First-principles data

When Cu$_6$Co$_3$TiZr$_2$ (Fmmm) (-0.8% biaxial strain in the (001) plane) is calculated with r2SCAN, the longest distance from Ti to its first shell of neighbours is 2.683 Å and the strain normal to the (001) plane is 1.109 %.
We ran r²SCAN+rVV10 on Ni$_5$PdFeMn (Amm2) and found that its energy of formation is -0.2 eV per atom.